{"compound": "KNaTaNbO6", "space_group": "F-43m", "method": "DFT (PBE)", "remark": "doubtful: the cell and its end members may not have kept one structure", "ΔH_mix relative to K₂TaNbO₆ (Fm3̄m) and Na₂TaNbO₆ (Fm3̄m) [meV atom⁻¹]": 2.417}